Computed values

1. LiH4PCO3 (No. 14), +1.2% [010] uniaxial strain: HSE06+D3(BJ) calculated E_gap 7.62 eV
2. InYZn (No. 189): DFT-HSE06 calculated E_gap 0.00 eV
3. Ti2Mo2CN (No. 44), (100) in-plane biaxial strain of -4.5%, no out-of-plane cell relaxation: DFT-r2SCAN calculated E_gap 0.00 eV
4. InGa6P3As4 (No. 160): PBEsol+D3(BJ) calculated E_gap 0.70 eV
5. C6H12N2O4 (No. 2), at 1 GPa: HSE06+D3 calculated E_gap 4.76 eV
6. ZrTi2Zn3 (No. 123): DFT (LDA) calculated E_gap 0.00 eV
7. InCuTiCl6 (No. 149), -1.5% equibiaxial strain in (0001): BEEF-vdW calculated E_gap 0.38 eV
8. In5Ga3As5Sb3 (No. 160), -2.4% equibiaxial strain in (0001): vdW-DF-cx calculated E_gap 0.00 eV
9. MnTaNb (P3m1): MS1 calculated E_gap 0.00 eV
10. Zr3TiAs4 (No. 156): r²SCAN+SOC calculated E_gap 0.00 eV
11. C10H14O4Ni (No. 2): DFT-HSE06 calculated E_gap 3.82 eV
12. UAl2 (Fd-3m), +2.4% uniaxial strain along [001], other dimensions held: r²SCAN+SOC calculated E_gap 0.00 eV; vs experiment: unstrained UAl2 (Fd-3m): band gap 0 eV (a metal, no gap)